## a Si dangling bond (backed by two O and one Si) with Sb in place of the Si near the interface of SiO2 on Si0.75Ge0.25(110) strained to Si, 1.4 Å into the amorphous SiO2 from interface 1
r2SCAN results
remark: one site in one model; not checked against measurements
passivation reaction energy (negative if exothermic) exchanging atoms with rhombohedral Sb and Si (Fermi level at mid-gap of Si0.75Ge0.25): 1.14 eV